DD-PBE0 on HSE06 geometries predicts that a complex of an O interstitial and a C interstitial in diamond cubic Si (charge +1, spin 1/2, about Cs symmetry, nucleus: Si with 1 C at 1.81 Å and 3 Si at 2.34 to 2.39 Å, 1.81 Å from the atom with the most spin) (remark: sensitive to the k-mesh) has a N↑ − N↓ in the atom's Voronoi cell of 0.024 electrons. r2SCAN on HSE06 geometries gives a complex of a F interstitial and a substitutional Si impurity at the Ga site in GaInO4Zn (space group P2/m) (Ga and Zn ordered in rows, charge +1, spin 1/2, about C1 symmetry, nucleus: F with 1 Ga at 1.84 Å and 1 Zn at 1.95 Å, part of the defect, 2.29 Å from the atom with the most spin) (remark: a lower, rearranged state exists) a N↑ − N↓ in the atom's Voronoi cell of 0.037 electrons. HSE06 predicts that a complex of a H interstitial and a substitutional Mg impurity at the Si site in β-N4Si3 (charge 0, spin 1/2, about Cs symmetry, nucleus: Si with 4 N at 1.72 to 1.74 Å, 1.74 Å from the atom with the most spin) has a N↑ − N↓ in the atom's Voronoi cell of 0.001 electrons, an atomic s spin population ρs (PAW sphere) of -0.003 electrons, a p-orbital spin population in the atom's PAW sphere of -0.008 electrons and a d-projected spin magnetization within the atom's PAW sphere of 0.006 electrons. PBEsol on HSE06 geometries predicts that a substitutional Ti impurity at the Hf site in monoclinic HfO2 (charge -1, spin 1/2, about C1 symmetry, nucleus: Hf with 7 O at 2.07 to 2.26 Å, 3.42 Å from the atom with the most spin) has a N↑ − N↓ in the atom's Voronoi cell of 0.009 electrons.